Relaxed structures from a DFT study of NiCp2 adsorbed on bare C54-TiSi2(001)

They can include metastable forms and reference structures, such as a clean host or a free molecule. Learned potentials proposed many of the starting structures, and made any amorphous part.

A slab (10 C, 10 H, 1 Ni, 64 Si and 32 Ti atoms), relaxed in r2SCAN+rVV10 with the first 48 atoms held:
117
Lattice="12.5473 0 0 -1.763 12.492 0 0 0 27" pbc="T T F"
Si 4.962 0.254 5
Ti 2.242 0.781 5
Si 12.07 1.307 5
Si 9.447 1.816 5
Ti 6.727 2.342 5
Si 4.008 2.869 5
Si 1.384 3.377 5
Ti 11.212 3.904 5
Si 8.493 4.43 5
Si 5.869 4.939 5
Ti 3.15 5.465 5
Si 0.43 5.992 5
Si 10.354 6.5 5
Ti 7.635 7.027 5
Si 4.915 7.553 5
Si 2.292 8.062 5
Ti -0.428 8.588 5
Si 9.4 9.115 5
Si 6.776 9.623 5
Ti 4.057 10.15 5
Si 1.337 10.676 5
Si -1.286 11.184 5
Ti 8.542 11.711 5
Si 5.822 12.238 5
Ti 0 0 7.127
Si 9.828 0.527 7.127
Si 7.204 1.035 7.127
Ti 4.485 1.562 7.127
Si 1.765 2.088 7.127
Si 11.689 2.596 7.127
Ti 8.97 3.123 7.127
Si 6.25 3.65 7.127
Si 3.627 4.158 7.127
Ti 0.907 4.684 7.127
Si 10.735 5.211 7.127
Si 8.112 5.719 7.127
Ti 5.392 6.246 7.127
Si 2.673 6.773 7.127
Si 0.049 7.281 7.127
Ti 9.877 7.808 7.127
Si 7.157 8.334 7.127
Si 4.534 8.842 7.127
Ti 1.815 9.369 7.127
Si -0.905 9.896 7.127
Si 9.019 10.404 7.127
Ti 6.299 10.931 7.127
Si 3.58 11.457 7.127
Si 0.956 11.965 7.127
Si 3.55 0.541 9.241
Si 0.896 1.045 9.241
Si 9.857 4.207 9.248
Si 1.864 5.729 9.236
Ti 11.654 6.274 9.238
Si 0.886 8.314 9.241
Ti 8.079 9.369 9.224
Si 9.835 11.451 9.245
Ti 10.772 1.578 9.346
Si 8.056 2.005 9.32
Ti 2.653 3.137 9.312
Si -0.022 3.72 9.272
Ti 7.221 4.648 9.328
Si 4.493 5.131 9.339
Si 8.92 6.827 9.272
Si 6.301 7.275 9.262
Ti 3.61 7.803 9.275
Si 10.81 8.816 9.269
Si 5.369 9.928 9.304
Si 2.739 10.394 9.253
Ti 0.015 10.932 9.326
Ti 4.486 12.477 9.255
Si 5.453 2.577 9.415
Si 7.193 12 9.411
Si 3.201 1.687 11.342
Ti 0.411 2.377 11.309
Si 2.033 4.557 11.337
Si 6.612 6.085 11.346
Ti 2.117 11.67 11.349
Si 11.21 0.048 11.362
Si 8.028 3.257 11.406
Si 10.523 3.28 11.409
Ti 9.413 5.581 11.365
Si 4.076 6.416 11.361
Ti 1.42 7.038 11.383
Si 11.245 7.546 11.402
Si 8.551 8.164 11.443
Ti 5.782 8.555 11.391
Si 3.11 9.225 11.388
Si 0.562 9.447 11.359
Ti 10.429 10.145 11.361
Si 7.719 10.477 11.444
Si 4.825 11.117 11.428
Si -0.569 12.423 11.4
Si 5.672 1.081 11.47
Si -0.471 5.203 11.547
Ti 5.007 3.896 11.876
Ti 8.416 0.304 12.192
Ni 6.809 2.243 12.906
C 4.262 4.943 13.921
H 3.631 5.815 13.876
H 10.913 0.729 14.03
H 2.777 3.276 13.958
C 3.805 3.599 13.966
C 9.857 0.516 14.098
C 5.658 4.944 14.084
H 8.025 10.781 14.105
C 7.495 11.719 14.136
H 6.286 5.818 14.161
C 8.846 1.475 14.327
C 4.918 2.773 14.255
C 6.087 3.601 14.326
C 6.108 11.881 14.327
H 9.015 2.537 14.424
C 7.606 0.783 14.464
H 4.833 1.721 14.482
H 5.384 11.093 14.458
H 7.013 3.38 14.848
H 6.696 1.164 14.9

A slab (10 C, 10 H, 1 Ni, 64 Si and 32 Ti atoms), relaxed in r2SCAN+rVV10 with the first 48 atoms held:
117
Lattice="12.5473 0 0 -1.763 12.492 0 0 0 27" pbc="T T F"
Si 4.962 0.254 5
Ti 2.242 0.781 5
Si 12.07 1.307 5
Si 9.447 1.816 5
Ti 6.727 2.342 5
Si 4.008 2.869 5
Si 1.384 3.377 5
Ti 11.212 3.904 5
Si 8.493 4.43 5
Si 5.869 4.939 5
Ti 3.15 5.465 5
Si 0.43 5.992 5
Si 10.354 6.5 5
Ti 7.635 7.027 5
Si 4.915 7.553 5
Si 2.292 8.062 5
Ti -0.428 8.588 5
Si 9.4 9.115 5
Si 6.776 9.623 5
Ti 4.057 10.15 5
Si 1.337 10.676 5
Si -1.286 11.184 5
Ti 8.542 11.711 5
Si 5.822 12.238 5
Ti 0 0 7.127
Si 9.828 0.527 7.127
Si 7.204 1.035 7.127
Ti 4.485 1.562 7.127
Si 1.765 2.088 7.127
Si 11.689 2.596 7.127
Ti 8.97 3.123 7.127
Si 6.25 3.65 7.127
Si 3.627 4.158 7.127
Ti 0.907 4.684 7.127
Si 10.735 5.211 7.127
Si 8.112 5.719 7.127
Ti 5.392 6.246 7.127
Si 2.673 6.773 7.127
Si 0.049 7.281 7.127
Ti 9.877 7.808 7.127
Si 7.157 8.334 7.127
Si 4.534 8.842 7.127
Ti 1.815 9.369 7.127
Si -0.905 9.896 7.127
Si 9.019 10.404 7.127
Ti 6.299 10.931 7.127
Si 3.58 11.457 7.127
Si 0.956 11.965 7.127
Ti 2.67 3.134 9.234
Ti -0.883 6.252 9.239
Si 6.302 7.302 9.244
Ti 8.084 9.374 9.228
Ti 6.239 0.002 9.292
Si 3.526 0.588 9.272
Si 0.897 1.061 9.251
Ti 10.773 1.564 9.336
Si 5.456 2.576 9.31
Si -0.031 3.703 9.278
Si 9.86 4.194 9.252
Ti 7.201 4.67 9.326
Si 4.474 5.173 9.263
Si 1.856 5.68 9.289
Si 8.936 6.825 9.282
Ti 3.6 7.814 9.328
Si 0.903 8.296 9.254
Si 10.818 8.796 9.283
Si 5.365 9.937 9.277
Si 2.716 10.426 9.257
Ti 0.022 10.935 9.348
Si 9.855 11.435 9.252
Si 8.064 1.994 9.354
Si 7.214 11.982 9.377
Si 6.69 6.172 11.328
Si 11.246 0.047 11.355
Si 5.569 1.289 11.425
Si 3.068 1.906 11.427
Ti 0.395 2.39 11.36
Si 10.377 3.166 11.383
Si 7.879 3.288 11.412
Si 2.244 4.334 11.429
Ti 9.389 5.545 11.377
Si 4.139 6.344 11.36
Ti 1.449 6.988 11.396
Si 8.506 8.166 11.438
Ti 5.773 8.588 11.375
Si 3.075 9.32 11.394
Si 0.543 9.394 11.385
Ti 10.401 10.107 11.37
Si 7.664 10.506 11.448
Si 5.079 11.137 11.4
Ti 2.124 11.733 11.356
Si -0.538 12.443 11.395
Ti 4.981 3.899 11.473
Si -0.432 5.107 11.48
Si 11.273 7.458 11.451
Ti 8.597 0.6 12.017
Ni 6.525 2.532 12.987
H 4.585 4.511 13.423
C 5.299 3.832 13.937
H 11.08 0.44 14.042
C 10.002 0.491 14.021
C 9.23 1.662 14.118
H 7.651 10.833 14.09
C 7.353 11.869 14.055
C 6.034 12.353 14.148
C 7.859 1.286 14.175
H 9.599 2.675 14.169
H 6.993 5.271 14.303
H 5.139 11.766 14.285
H 7.064 1.901 14.623
H 3.866 2.245 14.628
C 6.404 4.439 14.663
C 4.739 2.844 14.844
C 6.487 3.846 15.917
C 5.464 2.87 16.028
H 7.233 4.063 16.668
H 5.306 2.221 16.878

A slab (10 C, 10 H, 1 Ni, 64 Si and 32 Ti atoms), relaxed in rev-vdW-DF2 with the first 48 atoms held:
117
Lattice="12.6175 0 0 -1.7729 12.5619 0 0 0 27.1512" pbc="T T F"
Si 4.99 0.255 5.028
Ti 2.255 0.785 5.028
Si 12.138 1.314 5.028
Si 9.5 1.826 5.028
Ti 6.765 2.355 5.028
Si 4.03 2.885 5.028
Si 1.392 3.396 5.028
Ti 11.275 3.926 5.028
Si 8.541 4.455 5.028
Si 5.902 4.967 5.028
Ti 3.168 5.496 5.028
Si 0.432 6.026 5.028
Si 10.412 6.536 5.028
Ti 7.678 7.066 5.028
Si 4.942 7.595 5.028
Si 2.305 8.107 5.028
Ti -0.43 8.636 5.028
Si 9.453 9.166 5.028
Si 6.814 9.677 5.028
Ti 4.08 10.207 5.028
Si 1.344 10.736 5.028
Si -1.293 11.247 5.028
Ti 8.59 11.777 5.028
Si 5.855 12.306 5.028
Ti 0 0 7.167
Si 9.883 0.53 7.167
Si 7.244 1.041 7.167
Ti 4.51 1.571 7.167
Si 1.775 2.1 7.167
Si 11.755 2.611 7.167
Ti 9.02 3.141 7.167
Si 6.285 3.67 7.167
Si 3.647 4.181 7.167
Ti 0.912 4.71 7.167
Si 10.795 5.24 7.167
Si 8.157 5.751 7.167
Ti 5.422 6.281 7.167
Si 2.688 6.811 7.167
Si 0.049 7.322 7.167
Ti 9.932 7.852 7.167
Si 7.197 8.381 7.167
Si 4.559 8.892 7.167
Ti 1.825 9.421 7.167
Si -0.91 9.951 7.167
Si 9.069 10.462 7.167
Ti 6.334 10.992 7.167
Si 3.6 11.521 7.167
Si 0.961 12.032 7.167
Ti 6.267 0.011 9.343
Si 3.603 0.518 9.294
Si 0.911 1.007 9.298
Si 0.003 3.702 9.297
Si 9.928 4.191 9.294
Ti 7.263 4.7 9.343
Si 1.861 5.761 9.288
Ti 11.727 6.292 9.348
Si 8.993 6.854 9.318
Si 6.346 7.308 9.324
Ti 3.625 7.857 9.282
Si 0.892 8.379 9.302
Si 10.866 8.893 9.302
Ti 8.132 9.415 9.281
Si 5.411 9.965 9.324
Si 2.765 10.419 9.319
Ti 0.031 10.98 9.348
Si 9.897 11.511 9.288
Ti 10.845 1.575 9.377
Si 8.085 2.043 9.42
Si 5.446 2.667 9.421
Ti 2.687 3.135 9.378
Si 4.532 5.212 9.454
Si 7.226 12.061 9.454
Ti 0.458 2.355 11.349
Si 11.251 0.082 11.406
Si 2.283 4.63 11.408
Ti 9.548 5.572 11.401
Si 6.717 6.103 11.433
Ti 1.336 7.059 11.424
Si 11.212 7.72 11.437
Si 0.546 9.554 11.438
Ti 10.422 10.213 11.424
Si 5.048 11.174 11.434
Ti 2.212 11.7 11.403
Si 5.554 1.303 11.472
Si 3.033 1.548 11.452
Si 10.497 3.16 11.451
Si 7.978 3.407 11.471
Si -0.293 4.911 11.478
Si 4.053 6.71 11.497
Si 8.587 8.136 11.483
Ti 5.879 8.637 11.455
Si 3.171 9.136 11.483
Si 7.707 10.563 11.497
Si -0.565 12.359 11.479
Ti 8.526 0.55 12.074
Ti 5.015 4.168 12.075
Ni 6.765 2.357 12.947
H 3.728 6.234 14.049
H 8.046 11.044 14.047
C 9.851 0.72 14.092
H 10.913 0.95 14.083
H 2.638 3.762 14.09
C 3.7 3.995 14.096
C 4.281 5.299 14.068
C 7.495 11.979 14.067
C 5.681 5.168 14.198
C 6.095 12.112 14.2
C 8.815 1.657 14.322
C 4.738 3.06 14.327
H 6.396 5.98 14.298
H 5.38 11.301 14.302
C 7.568 0.942 14.378
C 5.984 3.777 14.38
H 4.585 1.995 14.49
H 8.971 2.722 14.477
H 6.644 1.269 14.861
H 6.91 3.454 14.861

A slab (10 C, 10 H, 1 Ni, 64 Si and 32 Ti atoms), relaxed in vdW-DF2 with the first 48 atoms held:
117
Lattice="12.8861 0 0 -1.8106 12.8293 0 0 0 27.729" pbc="T T F"
Si 5.096 0.261 5.135
Ti 2.303 0.802 5.135
Si 12.396 1.342 5.135
Si 9.702 1.865 5.135
Ti 6.909 2.405 5.135
Si 4.116 2.946 5.135
Si 1.421 3.468 5.135
Ti 11.515 4.009 5.135
Si 8.722 4.55 5.135
Si 6.028 5.072 5.135
Ti 3.235 5.613 5.135
Si 0.442 6.154 5.135
Si 10.634 6.676 5.135
Ti 7.841 7.217 5.135
Si 5.048 7.757 5.135
Si 2.354 8.28 5.135
Ti -0.44 8.82 5.135
Si 9.654 9.361 5.135
Si 6.959 9.883 5.135
Ti 4.166 10.424 5.135
Si 1.373 10.964 5.135
Si -1.321 11.486 5.135
Ti 8.773 12.027 5.135
Si 5.979 12.568 5.135
Ti 0 0 7.319
Si 10.093 0.541 7.319
Si 7.399 1.063 7.319
Ti 4.606 1.604 7.319
Si 1.813 2.144 7.319
Si 12.005 2.666 7.319
Ti 9.212 3.207 7.319
Si 6.419 3.749 7.319
Si 3.725 4.27 7.319
Ti 0.931 4.811 7.319
Si 11.025 5.352 7.319
Si 8.331 5.873 7.319
Ti 5.538 6.415 7.319
Si 2.745 6.956 7.319
Si 0.05 7.478 7.319
Ti 10.144 8.019 7.319
Si 7.35 8.559 7.319
Si 4.656 9.081 7.319
Ti 1.864 9.622 7.319
Si -0.929 10.163 7.319
Si 9.262 10.685 7.319
Ti 6.469 11.226 7.319
Si 3.677 11.766 7.319
Si 0.982 12.288 7.319
Si 3.676 0.602 9.485
Si 0.924 1.05 9.472
Ti 11.094 1.607 9.464
Si 8.124 2.2 9.471
Ti 2.736 3.254 9.534
Si -0.077 3.777 9.5
Si 4.7 5.237 9.455
Si 1.75 5.874 9.451
Si 0.888 8.616 9.473
Si 11.085 9.069 9.528
Ti 8.237 9.676 9.511
Si 5.516 10.205 9.53
Si 2.875 10.633 9.534
Ti 0.05 11.238 9.535
Si 10.103 11.751 9.489
Si 7.539 12.238 9.474
Ti 4.604 12.824 9.529
Si 5.56 2.676 9.612
Ti 7.396 4.766 9.556
Si 9.194 7.063 9.593
Si 6.395 7.456 9.579
Ti 3.661 7.949 9.584
Si 10.15 4.215 9.678
Ti -0.902 6.389 9.665
Ni 8.874 0.855 11.184
Si 3.302 5.582 11.345
Si 11.132 0.072 11.559
Si 3.074 1.753 11.608
Ti 0.182 2.235 11.567
Si 6.562 6.112 11.642
Ti 1.3 7.241 11.574
Si 5.903 11.598 11.58
Ti 2.208 11.998 11.562
Si 5.588 1.303 11.706
Ti 9.346 5.65 11.727
Ti 6.062 8.903 11.679
Si 3.248 9.456 11.72
Si 0.727 9.76 11.684
Ti 10.774 10.598 11.653
Si -0.45 12.764 11.704
Si 7.948 3.16 11.763
Si 0.632 4.732 11.751
Si 11.661 8.21 11.839
Si 8.879 8.646 11.772
Si 10.407 2.807 11.862
Ti 5.15 3.796 12.369
Si 11.787 6.099 12.718
Ti 8.037 10.994 12.874
Si 7.714 7.293 13.325
H 2.827 4.808 14.292
C 3.806 4.364 14.376
H 3.344 2.182 14.473
C 4.08 2.97 14.462
C 5.04 5.063 14.479
H 5.163 6.133 14.483
H 10.556 0.715 14.593
C 5.487 2.805 14.599
C 6.082 4.101 14.609
H 6.009 1.87 14.721
H 7.131 4.319 14.735
C 9.462 11.434 14.828
H 10.536 11.534 14.756
C 8.517 12.502 14.755
C 7.22 11.956 14.952
H 6.294 12.511 14.959
C 8.745 10.232 15.078
C 7.358 10.55 15.146
H 9.176 9.25 15.194
H 6.558 9.851 15.331

A slab (10 C, 10 H, 1 Ni, 64 Si and 32 Ti atoms), relaxed in optB88-vdW with the first 48 atoms held:
117
Lattice="12.6778 0 0 -1.7814 12.6219 0 0 0 27.2808" pbc="T T F"
Si 5.014 0.257 5.052
Ti 2.265 0.789 5.052
Si 12.195 1.321 5.052
Si 9.545 1.835 5.052
Ti 6.797 2.366 5.052
Si 4.05 2.899 5.052
Si 1.398 3.412 5.052
Ti 11.329 3.945 5.052
Si 8.581 4.476 5.052
Si 5.93 4.99 5.052
Ti 3.183 5.522 5.052
Si 0.434 6.054 5.052
Si 10.462 6.568 5.052
Ti 7.714 7.1 5.052
Si 4.966 7.632 5.052
Si 2.316 8.146 5.052
Ti -0.433 8.677 5.052
Si 9.498 9.21 5.052
Si 6.847 9.723 5.052
Ti 4.099 10.256 5.052
Si 1.351 10.787 5.052
Si -1.299 11.3 5.052
Ti 8.631 11.833 5.052
Si 5.883 12.365 5.052
Ti 0 0 7.201
Si 9.93 0.532 7.201
Si 7.279 1.046 7.201
Ti 4.532 1.578 7.201
Si 1.783 2.11 7.201
Si 11.811 2.623 7.201
Ti 9.063 3.156 7.201
Si 6.315 3.688 7.201
Si 3.665 4.201 7.201
Ti 0.916 4.733 7.201
Si 10.847 5.265 7.201
Si 8.196 5.779 7.201
Ti 5.448 6.311 7.201
Si 2.701 6.843 7.201
Si 0.049 7.357 7.201
Ti 9.98 7.889 7.201
Si 7.231 8.421 7.201
Si 4.581 8.934 7.201
Ti 1.834 9.466 7.201
Si -0.914 9.999 7.201
Si 9.113 10.512 7.201
Ti 6.364 11.045 7.201
Si 3.617 11.576 7.201
Si 0.966 12.089 7.201
Si 3.605 0.577 9.339
Si 0.926 1.005 9.312
Si 0.002 3.653 9.314
Si 9.937 4.261 9.327
Si 4.691 5.121 9.339
Si 1.76 5.829 9.291
Si 10.89 8.934 9.318
Ti 8.134 9.473 9.31
Si 2.754 10.482 9.345
Si 9.915 11.605 9.321
Ti 4.53 12.611 9.341
Ti 10.876 1.598 9.403
Si 8.15 2.024 9.415
Ti 7.315 4.701 9.433
Si 9.029 6.929 9.362
Si 6.32 7.366 9.359
Ti 3.622 7.823 9.442
Si 0.874 8.466 9.351
Si 5.437 10.037 9.387
Ti 0.02 11.042 9.371
Si 5.546 2.588 9.511
Ti 2.695 3.215 9.452
Ti -0.881 6.288 9.486
Si 7.248 12.158 9.527
Si 3.358 5.657 11.192
Si 11.275 0.109 11.448
Ti 0.412 2.238 11.392
Si 6.454 6.13 11.425
Ti 10.483 10.31 11.407
Ti 2.178 11.81 11.417
Si 3.213 1.727 11.464
Si 8.265 3.273 11.494
Si 10.937 3.589 11.458
Si 1.038 4.613 11.472
Ti 9.393 5.647 11.452
Ti 1.259 7.158 11.466
Si 11.188 7.884 11.511
Ti 5.946 8.705 11.469
Si 3.147 9.332 11.496
Si 0.556 9.665 11.51
Si 4.873 11.231 11.523
Si -0.541 12.437 11.473
Si 5.713 1.142 11.576
Si 8.622 8.275 11.59
Si 7.831 10.605 11.551
Ti 5.127 3.892 12.058
Ti 8.498 0.25 12.332
Si 11.795 5.866 12.452
Ni 7.027 2.212 12.97
H 3.849 6.129 13.834
H 2.605 3.738 13.891
C 3.669 3.905 14.03
C 4.33 5.167 13.961
H 10.909 0.798 14.246
C 5.708 4.956 14.175
C 9.861 0.526 14.286
C 4.631 2.92 14.322
H 6.471 5.72 14.262
H 8.13 10.913 14.261
C 7.55 11.826 14.29
C 5.917 3.555 14.389
C 6.142 11.912 14.442
C 8.788 1.432 14.512
H 4.43 1.864 14.456
H 5.454 11.081 14.538
C 7.579 0.667 14.606
H 8.914 2.495 14.688
H 6.796 3.177 14.91
H 6.612 0.997 14.972

A slab (64 Si and 32 Ti atoms), relaxed in vdW-DF2 with the first 48 atoms held:
96
Lattice="12.8861 0 0 -1.8106 12.8293 0 0 0 27.729" pbc="T T F"
Si 5.096 0.261 5.135
Ti 2.303 0.802 5.135
Si 12.396 1.342 5.135
Si 9.702 1.865 5.135
Ti 6.909 2.405 5.135
Si 4.116 2.946 5.135
Si 1.421 3.468 5.135
Ti 11.515 4.009 5.135
Si 8.722 4.55 5.135
Si 6.028 5.072 5.135
Ti 3.235 5.613 5.135
Si 0.442 6.154 5.135
Si 10.634 6.676 5.135
Ti 7.841 7.217 5.135
Si 5.048 7.757 5.135
Si 2.354 8.28 5.135
Ti -0.44 8.82 5.135
Si 9.654 9.361 5.135
Si 6.959 9.883 5.135
Ti 4.166 10.424 5.135
Si 1.373 10.964 5.135
Si -1.321 11.486 5.135
Ti 8.773 12.027 5.135
Si 5.979 12.568 5.135
Ti 0 0 7.319
Si 10.093 0.541 7.319
Si 7.399 1.063 7.319
Ti 4.606 1.604 7.319
Si 1.813 2.144 7.319
Si 12.005 2.666 7.319
Ti 9.212 3.207 7.319
Si 6.419 3.749 7.319
Si 3.725 4.27 7.319
Ti 0.931 4.811 7.319
Si 11.025 5.352 7.319
Si 8.331 5.873 7.319
Ti 5.538 6.415 7.319
Si 2.745 6.956 7.319
Si 0.05 7.478 7.319
Ti 10.144 8.019 7.319
Si 7.35 8.559 7.319
Si 4.656 9.081 7.319
Ti 1.864 9.622 7.319
Si -0.929 10.163 7.319
Si 9.262 10.685 7.319
Ti 6.469 11.226 7.319
Si 3.677 11.766 7.319
Si 0.982 12.288 7.319
Si 10.264 11.713 9.447
Si 7.291 12.528 9.448
Si 3.64 0.614 9.488
Si 0.9 1.046 9.534
Ti 11.064 1.57 9.529
Si 5.554 2.584 9.487
Ti 2.733 3.229 9.493
Si -0.112 3.762 9.462
Si 4.502 5.315 9.537
Si 1.893 5.845 9.501
Si 6.527 7.494 9.518
Si 0.933 8.579 9.475
Si 11.117 9.043 9.482
Si 5.465 10.142 9.469
Ti 4.647 12.767 9.533
Si 8.349 2.071 9.589
Si 10.133 4.264 9.594
Ti 7.335 4.804 9.578
Ti -0.87 6.388 9.599
Si 9.172 7.007 9.564
Ti 3.683 7.985 9.585
Ti 8.265 9.696 9.586
Si 2.903 10.666 9.552
Ti 0.075 11.249 9.56
Si 8.782 12.198 11.352
Si 6.309 11.422 11.474
Si 5.766 1.335 11.648
Si 3.248 1.827 11.625
Ti 0.133 2.299 11.587
Ti 5.187 3.933 11.586
Si 0.971 4.701 11.552
Ti 1.425 7.249 11.602
Ti 5.885 8.802 11.626
Si 0.762 9.76 11.646
Ti 10.801 10.535 11.613
Ti 2.197 12.05 11.577
Si 10.331 3.018 11.72
Si 7.857 3.175 11.67
Ti 9.493 5.596 11.73
Si 6.543 6.27 11.717
Si 9.251 8.338 11.672
Si 1.329 0.001 11.773
Si 4.036 6.277 11.757
Si -1.118 8.134 11.766
Si 3.241 9.602 11.771
Si 11.987 5.927 12.495
Ti 8.022 10.139 12.841
Si 7.792 7.497 13.342
